DFT results

Mo2WNbSe8 (Imm2), Va_Se× (site 3 of 4), 24-atom host supercell
functional: hybrid DFT (HSE06)
density of states within about 0.4 eV of the Fermi level: 0.226 states/eV per atom

AuPd6Pt (P4/mmm)
functional: DFT-PBEsol
density of states within about 0.4 eV of the Fermi level: 1.560 states/eV per atom

Si3C2Ge (C222), Va_Si× (next to 3 C and 1 Ge), 24-atom host supercell
functional: optB88-vdW
remark: doubtful: a label or description may not fit the structure that was computed
density of states within about 0.4 eV of the Fermi level: 0.076 states/eV per atom

Nb2MoGa2 (P4/mbm)
functional: DFT-PBEsol
density of states within about 0.4 eV of the Fermi level: 0.443 states/eV per atom

Ga2Ag2Mg2Ba (R-3m)
functional: r2SCAN+D3(BJ)
density of states within about 0.4 eV of the Fermi level: 0.504 states/eV per atom

GaNi3Pt4 (C2/m), Va_Ni× (next to 4 Ni and 8 Pt), 32-atom host supercell
functional: DFT-PBEsol
density of states within about 0.4 eV of the Fermi level: 1.143 states/eV per atom
spin polarisation near the Fermi level: -28.75 %
net spin moment of the cell: 8.852 μB
largest spin moment on one atom: 0.716 μB

rock-salt InAs, Bi_In, 1/16 substitution
functional: DFT-PBEsol
density of states within about 0.4 eV of the Fermi level: 0.521 states/eV per atom

Ga3V (I4/mmm)
functional: DFT (LDA)
density of states within about 0.4 eV of the Fermi level: 0.364 states/eV per atom

Sc5N4 (R-3m), Va_Sc× (site 1 of 3), 36-atom host supercell
functional: DFT-PBEsol
density of states within about 0.4 eV of the Fermi level: 0.205 states/eV per atom

Ni8InSn2 (Immm), neutral Ni vacancy (11-fold site), 33-atom cell
functional: r2SCAN-L
density of states within about 0.4 eV of the Fermi level: 0.932 states/eV per atom

ZnPd3Sr2Si4 (P-4m2), As_Si (site 2 of 3), 5% As-doped
functional: DFT-PBEsol
density of states within about 0.4 eV of the Fermi level: 0.409 states/eV per atom

B8 AlAs, Ge_As, 1/36 substitution
functional: DFT-PBEsol
density of states within about 0.4 eV of the Fermi level: 0.256 states/eV per atom

GaHf5Sb3 (P6_3/mcm)
functional: HSEsol
density of states within about 0.4 eV of the Fermi level: 0.318 states/eV per atom

Mn4MoV (F-43m), Fe_Mn, 1/16 substitution
functional: DFT (r2SCAN)
density of states within about 0.4 eV of the Fermi level: 1.314 states/eV per atom

Al6Ni4CoIr (Fmm2), Zn_Al (next to 6 Al, 2 Co, 2 Ir and 4 Ni), 1/12 substitution
functional: hybrid DFT (HSE06)
density of states within about 0.4 eV of the Fermi level: 0.294 states/eV per atom

AgMnSc2C (P4/mmm)
functional: r2SCAN+rVV10
remark: not the ground state
density of states within about 0.4 eV of the Fermi level: 0.497 states/eV per atom
spin polarisation near the Fermi level: -2.39 %
largest spin moment on one atom: 3.217 μB

Pt6CrHf (P4/mmm), Zr_Hf, 1/4 substitution
functional: DFT-PBEsol
density of states within about 0.4 eV of the Fermi level: 0.863 states/eV per atom
spin polarisation near the Fermi level: 53.86 %
net spin moment of the cell: 11.54 μB
largest spin moment on one atom: 2.978 μB

Mg5Au6Ga (C2/m), neutral Mg vacancy (next to 8 Au and 6 Mg), 24-atom cell
functional: DFT (LDA)
remark: doubtful
density of states within about 0.4 eV of the Fermi level: 0.306 states/eV per atom

YB (R-3m), Y_i×, 28-atom host supercell
functional: hybrid DFT (HSE06)
density of states within about 0.4 eV of the Fermi level: 0.480 states/eV per atom

IrV6Ge (Pm-3), neutral antisite vanadium on the germanium sublattice, 32-atom host supercell
functional: DFT (r2SCAN)
density of states within about 0.4 eV of the Fermi level: 0.894 states/eV per atom

Bi8Rh3Y4 (P-4m2), Y_Rh× (site 2 of 3), 30-atom host supercell
functional: DFT-PBEsol
density of states within about 0.4 eV of the Fermi level: 0.612 states/eV per atom

rutile IrO2
functional: rMS-RPBEl
density of states within about 0.4 eV of the Fermi level: 0.464 states/eV per atom

AlMn2 (I4/mmm), Mg_Mn, 1/18 substitution
functional: DFT-PBEsol
density of states within about 0.4 eV of the Fermi level: 0.864 states/eV per atom

Y4RuCu2Zn (R-3m)
functional: DFT-PBEsol
density of states within about 0.4 eV of the Fermi level: 0.679 states/eV per atom